Calculated properties

## trigonal AlZrN<sub>2</sub> (space group P-3m1), C<sub>N</sub> center, doped with 5.56% carbon
DFT (PBE) results
average DOS within approximately ±0.4 eV of the Fermi level: 0.244 states/eV per atom

## cubic MoIn (space group Pm-3m)
DFT (PBE) results
average DOS within approximately ±0.4 eV of the Fermi level: 1.191 states/eV per atom
directionally averaged bare plasma frequency: 6.027 eV
(ρλ)_avg over directions: 7.313 10⁻¹⁶ Ω m²
ΔH<sub>mix</sub> from the Im-3m end members Mo and In: 599.8 meV atom⁻¹

## cubic ordered Al<sub>0.75</sub>In<sub>0.25</sub> (space group Pm-3m)
DFT (PBEsol) results
average DOS within approximately ±0.4 eV of the Fermi level: 0.442 states/eV per atom
ΔH<sub>mix</sub> from the Fm-3m end members Al and In: 135.0 meV atom⁻¹

## IrPtO4 (space group Cmmm), Cl substituting for O (next to 1 Ir and 2 Pt), 1 in 16
DFT (PBEsol) results
average DOS within approximately ±0.4 eV of the Fermi level: 0.548 states/eV per atom

## rhombohedral ordered Hf<sub>0.25</sub>Ti<sub>0.75</sub>N (space group R-3m), neutral Vac<sub>N</sub> center (next to 6 Ti), cell size N<sub>atoms</sub> = 32
DFT (PBEsol) results
average DOS within approximately ±0.4 eV of the Fermi level: 0.390 states/eV per atom

## tetragonal CoWSi<sub>4</sub> (space group P4/mmm), neutral W<sub>i</sub> center, cell size N<sub>atoms</sub> = 24
DFT (PBEsol) results
average DOS within approximately ±0.4 eV of the Fermi level: 0.377 states/eV per atom

## cubic La<sub>4</sub>Sb<sub>3</sub> (space group I-43d)
DFT-LDA results
average DOS within approximately ±0.4 eV of the Fermi level: 0.852 states/eV per atom

## TaMo2CrN4 (space group P-6m2), neutral Ta vacancy, 32-atom cell
DFT (PBEsol) results
remark: doubtful: the average over energy may be far from the value at the Fermi level itself, and can even change the other way
average DOS within approximately ±0.4 eV of the Fermi level: 0.549 states/eV per atom

## C15 Mo<sub>2</sub>Hf, Ti<sub>Hf</sub> center, sublattice concentration 1/8
DFT (PBEsol) results
average DOS within approximately ±0.4 eV of the Fermi level: 0.585 states/eV per atom

## orthorhombic Nb<sub>2</sub>TaBaO<sub>6</sub> (space group Amm2), neutral Vac<sub>Nb</sub> center, cell size N<sub>atoms</sub> = 30
DFT (PBE) results
average DOS within approximately ±0.4 eV of the Fermi level: 0.202 states/eV per atom

## monoclinic Al<sub>5</sub>Zn<sub>2</sub> (space group C2/m), Hg<sub>Zn</sub> center, sublattice concentration 1/10
DFT-LDA results
average DOS within approximately ±0.4 eV of the Fermi level: 0.354 states/eV per atom

## hexagonal W<sub>3</sub>Ta<sub>2</sub>N<sub>5</sub> (space group P-6m2)
DFT (PBE) results
average DOS within approximately ±0.4 eV of the Fermi level: 0.385 states/eV per atom

## rhombohedral CoSi<sub>2</sub> (space group R-3m), Al<sub>Co</sub> center, -2.25% (111) epitaxial strain, dopant fraction 1/8
DFT (PBEsol) results
average DOS within approximately ±0.4 eV of the Fermi level: 0.264 states/eV per atom

## Ta3VW2N6 (space group Pmm2)
DFT-LDA results
average DOS within approximately ±0.4 eV of the Fermi level: 0.351 states/eV per atom

## monoclinic In<sub>4</sub>As<sub>2</sub>NSb (space group Pm)
PBEsol+D3(BJ) results
average DOS within approximately ±0.4 eV of the Fermi level: 0.154 states/eV per atom

## CaN2 (space group I4/mmm), B substituting for N, 1 in 16
LAK results
average DOS within approximately ±0.4 eV of the Fermi level: 0.444 states/eV per atom